DFT results

We ran r2SCAN on HSE06 geometries on the Mn–B complex (Mn_Ga–B_Ga) in hexagonal GaN (charge -1, spin 5/2, about C1 symmetry, nucleus: Ga with 4 N at 1.90 to 1.97 Å, 3.2 Å from the atom with the most spin) (remark: the isotropic part lacks core polarization; in a test radical the isotropic part was over 25% off the all-electron value) and found that its A_iso(⁶⁹Ga) is 9.52 MHz and its Ga-69 dipolar hyperfine constant A_dip (A∥ = A_iso + 2A_dip) is 0.52 MHz. We ran PBEsol on HSE06 geometries on Be on Ga's site in β-Ga2O3 (C2/m) (charge 0, spin 1/2, on the Ga site with 4 O at a mean 1.84 Å, about Cs symmetry, nucleus: Ga with 6 O at 1.92 to 2.09 Å, 2.09 Å from the atom with the most spin, mean of 2 alike) (remark: the isotropic part lacks core polarization) and found that its A_iso(⁶⁹Ga) is -54.8 MHz and its Ga-69 dipolar hyperfine constant A_dip (A∥ = A_iso + 2A_dip) is -0.91 MHz. We ran DD-PBE0 on HSE06 geometries on Si on Ga's site next to a vacancy of P in zinc-blende GaP (F-43m) (charge +1, spin 1/2, about Cs symmetry, nucleus: Ga with 3 P at 2.38 to 2.44 Å, 3.65 Å from the atom with the most spin, mean of 2 alike) (remark: this charge is never the stable one; the isotropic part lacks core polarization) and found that its A_iso(⁶⁹Ga) is 372 MHz and its Ga-69 dipolar hyperfine constant A_dip (A∥ = A_iso + 2A_dip) is 15.7 MHz.